Compound, Case, Theory, Remark, Result
"La₂O₃(0001) (hexagonal, bare surface)", "reaction La* + SiF4(g) → [1 Si in La's place, with 1 F adsorbed]* + LaF3(g) at a top La atom (originally bonded to 6 O), 1.20 nm² cell", HSE06-D3(BJ)//r2SCAN+rVV10, not checked against measurements, ΔE_rxn of the conversion 0.79 eV
gaseous TiCl3(dmae), name: trichloro(2-dimethylaminoethoxo)titanium, ωB97M-V//ωB97X-D3(BJ), -, proportion of Ti 3d character in the extra electron's orbital in the optimised anion structure 78 %; proportion of Cl 3p character in the extra electron's orbital in the optimised anion structure 14 %; fraction of the relaxed anion's excess-electron orbital outside the occupied free-atom shells 7 %; √⟨r²⟩ of the excess-electron orbital at the anion's equilibrium structure 1.3 Å
substitutional Be on the W site in amorphous WSi₂, mean over sites, r2SCAN, a learned potential made the glass, atomic magnetic moment of Be 0 Bohr magnetons; shortest Be–X distance (X = any atom) 2.29 Å
"gas-phase oxidative addition of N₂H₄ to Rh(Me-amd)(CO)₂, giving Rh(Me-amd)(NH₂)₂(CO)₂", "Me-amd: N,N'-dimethylacetamidinate", ωB97X-D3(BJ), -, entropy of reaction at 298 K and 1 bar -164.8 J/(mol K); ΔZPE of reaction -2.6 kJ mol⁻¹